{"formula": "Cs1 Fe1 O2", "sg": "No. 19", "xc": "the RPA on the spins' coupling (on r2SCAN+U's orbitals)", "RPA ferromagnetic stabilization energy [meV per magnetic atom]": -356}
{"formula": "Cl6 Fe1 Mo1", "sg": "No. 189", "xc": "the RPA on the spins' coupling (on r2SCAN+U's orbitals)", "RPA ferromagnetic stabilization energy [meV per magnetic atom]": -137}
{"formula": "Cs7Co7O16", "sg": "P-43m", "xc": "the RPA on the spins' coupling (on r2SCAN+U's orbitals)", "RPA ferromagnetic stabilization energy [meV per magnetic atom]": -344, "superexchange interaction via one bridging anion in the random-phase approximation [meV]": -100.4}
{"formula": "Te1 V1", "sg": "No. 194", "xc": "the RPA on the spins' coupling (on r2SCAN+U's orbitals)", "RPA ferromagnetic stabilization energy [meV per magnetic atom]": -140}
{"formula": "F1 H1 Ni1 O1", "sg": "No. 160", "xc": "the RPA on the spins' coupling (on r2SCAN+U's orbitals)", "remark": "too small to rank the orders", "RPA ferromagnetic stabilization energy [meV per magnetic atom]": 0.0}
{"formula": "Mg3 Mo2 O6", "sg": "No. 12", "xc": "the RPA on the spins' coupling (on r2SCAN+U's orbitals)", "RPA ferromagnetic stabilization energy [meV per magnetic atom]": -448}
{"formula": "Ca1 Cu1 O2", "sg": "No. 123", "xc": "the RPA on the spins' coupling (on r2SCAN+U's orbitals)", "RPA ferromagnetic stabilization energy [meV per magnetic atom]": -257}
{"formula": "CuNb2O6", "sg": "Pbcn", "xc": "the RPA on the spins' coupling (on r2SCAN+U's orbitals)", "remark": "too small to rank the orders", "RPA ferromagnetic stabilization energy [meV per magnetic atom]": -2}
{"formula": "RbFeO2", "sg": "P21/c", "xc": "the RPA on the spins' coupling (on r2SCAN+U's orbitals)", "RPA ferromagnetic stabilization energy [meV per magnetic atom]": -326}
{"formula": "Mn1 O3 Tc1", "sg": "No. 161", "xc": "the RPA on the spins' coupling (on r2SCAN+U's orbitals)", "RPA ferromagnetic stabilization energy [meV per magnetic atom]": -148}
{"formula": "Bi1 K1 O6 Tc2", "sg": "No. 31", "xc": "the RPA on the spins' coupling (on r2SCAN+U's orbitals)", "RPA ferromagnetic stabilization energy [meV per magnetic atom]": -314}
{"formula": "Sr3Co2O5Br2", "sg": "Ccce", "xc": "the RPA on the spins' coupling (on r2SCAN+U's orbitals)", "RPA ferromagnetic stabilization energy [meV per magnetic atom]": -226}
{"formula": "Cs2 Fe1 Ni1 O4", "sg": "No. 17", "xc": "the RPA on the spins' coupling (on r2SCAN+U's orbitals)", "RPA ferromagnetic stabilization energy [meV per magnetic atom]": -346}
{"formula": "La1 Mo1 O3", "sg": "No. 62", "xc": "the RPA on the spins' coupling (on r2SCAN+U's orbitals)", "RPA ferromagnetic stabilization energy [meV per magnetic atom]": -134, "superexchange interaction via one bridging anion in the random-phase approximation [meV]": -22.4}
{"formula": "Fe3O3(OH)3·H2O", "sg": "No. 4", "xc": "the RPA on the spins' coupling (on r2SCAN+U's orbitals)", "RPA ferromagnetic stabilization energy [meV per magnetic atom]": -168}
{"formula": "Ge1 Mn4 Se2", "sg": "No. 139", "xc": "the RPA on the spins' coupling (on r2SCAN+U's orbitals)", "RPA ferromagnetic stabilization energy [meV per magnetic atom]": -398}